DFT results

| crystal | symmetry | functional | mean density of states in a window of roughly ±0.2 eV centred on E<sub>F</sub> [states/eV per atom] |
|---|---|---|---|
| SnGaYSi | No. 123 | SG4 | 0.405 |